Simulation summary

TASK gives the oxygen vacancy with an added hydrogen atom near the interface of orthorhombic Hf<sub>0.5</sub>Zr<sub>0.5</sub>O<sub>2</sub>(100) deposited on amorphous SiO<sub>2</sub> (3.0 Å beyond interface 1, inside orthorhombic Hf<sub>0.5</sub>Zr<sub>0.5</sub>O<sub>2</sub>) (remark: one site in one model; shallow levels aren't counted; the passivant doesn't stay bonded at the defect; a nearby site is lower; a lower state of another sort isn't counted; includes a wider rearrangement of the stack; its depth differs with its charge) an equilibrium defect charge state for E<sub>F</sub> at the orthorhombic Hf<sub>0.5</sub>Zr<sub>0.5</sub>O<sub>2</sub> VBM of 3 e and a most stable charge state for E<sub>F</sub> at the conduction band minimum of orthorhombic Hf<sub>0.5</sub>Zr<sub>0.5</sub>O<sub>2</sub> of -1 e.
TASK predicts that H interstitial defect in the vicinity of the orthorhombic Hf<sub>0.5</sub>Zr<sub>0.5</sub>O<sub>2</sub>(100)/a-Al<sub>2</sub>O<sub>3</sub> interface (o-Hf<sub>0.5</sub>Zr<sub>0.5</sub>O<sub>2</sub>, d = 6.5 Å from interface 1, coordinated by 1 O for q = +1 and by 1 Hf + 1 Zr for q = -1) (remark: one site in one model; shallow levels aren't counted; its depth differs with its charge) has an equilibrium defect charge state for E<sub>F</sub> at the orthorhombic Hf<sub>0.5</sub>Zr<sub>0.5</sub>O<sub>2</sub> VBM of 1 e and a most stable charge state for E<sub>F</sub> at the conduction band minimum of orthorhombic Hf<sub>0.5</sub>Zr<sub>0.5</sub>O<sub>2</sub> of -1 e.